LaNbO4 (space group P-4m2); DFT (r2SCAN) (remark: doubtful); effective mass of electrons 0.72 mₑ
PbSi4C5 (space group R3m, no. 160); GFN1-xTB (tight binding); effective mass of electrons 0.72 mₑ
CaPbTi2O6 (space group P4mm); DFT (r2SCAN) (remark: doubtful); effective mass of electrons 0.95 mₑ
CaBr2 (space group Pnnm), on the lattice of CaCl2; DFT (r2SCAN); effective mass of electrons 0.70 mₑ
HfSn2GeP4 (space group Cm, no. 8); DFT-PBE; effective mass of electrons 0.53 mₑ
Al2GaPAs2 (space group Cm, no. 8), -0.75% isotropic strain within the (001) plane; DFT (r2SCAN); effective mass of electrons 0.34 mₑ
Zn2GeSiN4 (space group Pc, no. 7), +1% biaxial strain parallel to (100), zero out-of-plane strain; DFT-PBE; effective mass of electrons 0.24 mₑ
Au3RbO2 (space group P-3m1, no. 164); r²SCAN+D3(BJ); effective mass of electrons 1.21 mₑ